crystal  space group  theory  remark  ΔHf [eV/atom]  expt.
Ba2LaSbO6  Fm-3m  DFT-PBEsol  -  -2.67  -
LaRhAl4Si2  P4/mmm  DFT-r2SCAN  -  -0.69  -
AgCuAl2  Cmme  PET-MAD-S 1.6 (machine-learned potential)  -  -0.04  -
SnGe5SiC  Pm  DFT-PBEsol  -  0.26  -
Cr2Sn3Ge  Amm2, orthorhombic  PET-OMat-S (machine-learned potential)  -  0.33  -
Mg2ScWS3O3  P1, triclinic  WC  doubtful: it includes the strain energy of another functional's geometry  -1.84  -
RbLi2F3  I4/mmm, tetragonal  r²SCAN-L  -  -2.95  -
Sb2Se3  P-3m1, trigonal  r²SCAN+D3(BJ)  -  -0.27  Sb2Se3 (orthorhombic, Pnma): formation enthalpy -127 kJ/mol
Cs2TaOBrCl4  I4mm  r²SCAN+D3(BJ)-ATM  -  -2.18  -
KNaN2Cl  C2/m, monoclinic  PET-MAD-S 1.6 (machine-learned potential)  -  -0.95  -
GeS2O8  C2/m, monoclinic  PBEsol+D3(BJ)  -  -1.37  -
MgHfZn  I4mm  r²SCAN+rVV10  -  -0.07  -